Formula  Symmetry  Case  Theory  Result
(100)-oriented TaNbWSi$_6$ surface  Fmm2  9.2 Å slab  HSE03  electronic density of states near the Fermi level (within about 0.2 eV) 0.298 states/eV per atom
Li$_2$HfCl$_6$  R-3  -  HSE06+D3  theoretical smallest valence-to-conduction band gap at the same k-point 5.698 eV
TlScO$_2$  Ima2  -  PBEsol  cell volume per atom 17.6 Å³ per atom
MgSO4  I41/amd  (110) surface, 9.3 Å film  PBEsol  IP 7.96 eV